Calculated properties

1. Ba1 H3 Na1 in Pnma, element: H, temperature: 600, vacancies: 2: PET-MAD, by classical dynamics log₁₀ of the hydrogen self-diffusion coefficient (or its upper limit) from molecular dynamics with a universal machine-learning potential at 600 K with 2% of H sites vacant -5.37 cm²/s, log σ_ion (or upper bound) for H from uMLIP MD at T = 600 K and 2% H-site vacancy concentration -0.19 S/cm